Simulation summary

dihafnium nitride (P$\bar{3}$m1, trigonal) was studied in r²SCAN, where its resistivity ρ at 300 K equals 42 uOhm cm.

Within PET-OMAD-S (machine-learned potential), Ag$_2$GaTi$_3$ (P4/mmm, tetragonal) is found to have an elastic constant C$_{44}$ of 71.01 GPa, a ν (Hill average) of 0.343, a longitudinal wave velocity of the polycrystalline aggregate of 4.802 km/s, a speed of sound (shear waves, polycrystal) of 2.350 km/s and a Debye temperature from elastic constants of 312.9 K.

CaF$_6$Mn (R$\bar{3}$, rhombohedral) (-4.5% uniaxial strain along [0001], other dimensions held) was studied in HISS (remark: without LO-TO splitting), where its highest phonon wavenumber at q = 0 (without LO–TO splitting) equals 678 1/cm.

Within GFN1-xTB (tight binding), GeSn (P$\bar{3}$m1, trigonal) is found to have a lowest zone-center optical phonon frequency (negative if imaginary) of 15.97 1/cm.

Within evGW@r²SCAN, BiC$_2$O$_3$ (C2/m, monoclinic) is found to have a computed direct gap E$_g$,dir of 4.970 eV.

HgS$_2$Zn (Pna2$_1$, orthorhombic) was studied in r²SCAN+rVV10, where its enthalpy of formation equals -0.6 eV per atom.

Within HSE06, LaGaOTe2 (Pca21) is found to have a computed bandgap of 1.3 eV.

LaCu2B2C (I4/mmm) (on the lattice of LaIr2B2C) was studied in r²SCAN, where its average nearest-neighbor distance equals 1.941 Å and its mean distance between the copper site and the 4 closest atoms equals 2.258 Å.

Ni$_5$Pb (Cmmm, orthorhombic) was studied in SevenNet-l3i5 (machine-learned potential), where its lowest zone-center optical phonon frequency (negative if imaginary) equals 73.40 1/cm.

Within BEEF-vdW, HfSSe$_5$TiZr (P1, triclinic) is found to have a volume per atom of 26 Å³ per atom.

Within HSE06, RbLaSeTe (R3m) is found to have a computed direct gap E$_g$,dir of 2.975 eV and a hole effective mass (harmonic mean over directions) of 0.544 m_e.

Within HSE06, Ba$_2$HfOS$_3$ (Immm, orthorhombic) is found to have a lowest zone-center optical phonon frequency (negative if imaginary) of 17.01 1/cm.